First-principles data

crystal; case; functional; remark; lowest segregation energy E_seg,min with respect to the most stable solute site in bulk Ir (negative if bound) [eV]
F-doped Σ5 (001) twist grain boundary of fcc Ir; 1.35 solute atoms per nm²; RPBE; the same calculation in r2SCAN missed its lab check; -1.49